{"compound": "Cd2SeTe", "space_group": "P3m1", "method": "bond-order (force field)", "energy relative to the Pmc21 structure [meV/atom]": 12.74}